{"compound": "Sc6Mg2N", "space_group": "Fm-3m, #225", "method": "Meep, on r²SCAN", "dense-line contrast of the mask [%]": 94.1, "best focus (BF) difference between two pitches on the photomask [nm]": 11.1}
{"compound": "As5Se8", "space_group": "F-43m", "method": "Meep, on r²SCAN+rVV10", "dense-line contrast of the mask [%]": 92.4, "best focus (BF) difference between two pitches on the photomask [nm]": 14.5}
{"compound": "Cu5Ge3", "space_group": "P6_3/mcm, #193", "method": "Meep, on r²SCAN+rVV10", "dense-line contrast of the mask [%]": 92.6, "best focus (BF) difference between two pitches on the photomask [nm]": 12.1}
{"compound": "TiW3P4", "space_group": "P-6m2, #187", "method": "Meep, on r²SCAN", "dense-line contrast of the mask [%]": 95.0, "best focus (BF) difference between two pitches on the photomask [nm]": 5.5}
{"compound": "Mn3Al5", "space_group": "I4/mmm, #139", "method": "Meep, on r²SCAN", "dense-line contrast of the mask [%]": 91.4, "best focus (BF) difference between two pitches on the photomask [nm]": 11.4}
{"compound": "Fe3Pd13", "space_group": "Amm2, #38", "method": "Meep, on r²SCAN", "dense-line contrast of the mask [%]": 94.2, "best focus (BF) difference between two pitches on the photomask [nm]": 14.4}
{"compound": "BaGdMo2N5", "space_group": "P4/mmm, #123", "method": "Meep, on r²SCAN", "dense-line contrast of the mask [%]": 99.6, "best focus (BF) difference between two pitches on the photomask [nm]": 6.6}
{"compound": "Ho2PdTl2In6", "space_group": "P4/mmm, #123", "method": "Meep, on r²SCAN", "dense-line contrast of the mask [%]": 92.9, "best focus (BF) difference between two pitches on the photomask [nm]": 15.8}
{"compound": "Ru2Al3", "space_group": "I4/mmm, #139", "method": "Meep, on r²SCAN", "dense-line contrast of the mask [%]": 97.7, "best focus (BF) difference between two pitches on the photomask [nm]": 5.9}
{"compound": "Zr4C3O", "space_group": "Cmmm, #65", "method": "Meep, on r²SCAN", "dense-line contrast of the mask [%]": 98.3, "best focus (BF) difference between two pitches on the photomask [nm]": 5.9}
{"compound": "D022 niobium trialuminide", "space_group": "I4/mmm, #139", "method": "Meep, on r²SCAN", "dense-line contrast of the mask [%]": 90.6, "best focus (BF) difference between two pitches on the photomask [nm]": 10.5}
{"compound": "TiWB", "space_group": "Cmcm", "method": "Meep, on r²SCAN", "dense-line contrast of the mask [%]": 92.4, "best focus (BF) difference between two pitches on the photomask [nm]": 8.6}